Computed values

compound & symmetry & theory & result \\
\hline
GdAl2 & Fd-3m & DFT (LDA) & spin moment of Gd 7.12 μB \\
GdC2 & I4/mmm & DFT-PBE & spin moment of Gd 6.81 μB \\
GdRh2Si2 & #139 & revPBE+D3 & spin moment of Gd 7.01 μB \\
GdMnO3 & Pnma & HSEsol & spin moment of Gd 6.86 μB; spin moment of Mn 3.26 μB \\
CsGdHgSe3 & Cmcm & LAK & spin moment of Gd 7.01 μB \\
Gd-211 (Gd211) & - & r2SCAN+D3 & spin moment of Gd 6.86 μB; spin moment of Cu 0.62 μB \\
barium gadolinium niobate double perovskite & #87 & B3LYP & spin moment of Gd 6.85 μB \\
NaCl-type gadolinium arsenide & - & r2SCAN+rVV10 & spin moment of Gd 7.03 μB \\
Gd5Si3 & #193 & rVV10 & spin moment of Gd 7.14 μB \\
GdPt & #62 & revPBE+D3 & spin moment of Gd 6.95 μB \\
gadolinium gallium garnet (Gd3Ga5O12) & - & DFT-PBE & spin moment of Gd 6.83 μB \\
huntite-type gadolinium iron borate & - & revPBE & spin moment of Gd 6.83 μB; spin moment of Fe 3.82 μB \\